First-principles data

Calculations on the reaction Ru(tmm)(CO)3 → Ru(tmm)(CO)2* + CO (Ru(tmm)(CO)3 = tricarbonyl(trimethylenemethane)ruthenium) at a full inhibitor layer of HCOOH (bound by HCOOH + OH* → CHO2* + H2O; 1.4 per nm²) on methylated a-SiO2 (SiOCH model) with 2.8 Si-CH3 and 1.4 OH per nm² (1.45 nm² cell, gas at 10 Pa) with transition-state theory on HSE06-D3(BJ)//r²SCAN+rVV10 (remark: not checked against measurements; one patch of a glass that a learned potential made; the slab may have a lower form; with estimated vibrations) yield an Arrhenius activation energy for desorption of the gaseous product at 250 °C of 0.22 eV and a log10 of the desorption rate constant of the gaseous product in s⁻¹ at 250 °C of 11.9.